DFT results

* diffusion of Ti along the fcc Al Σ5 (310)[001] symmetric tilt GB: RPBE (remark: the same calculation in r2SCAN missed its lab check; may depend on the cell's width) migration barrier of the pair of substitutional Ti and a vacancy on Al sites (along [1-30]) 1.12 eV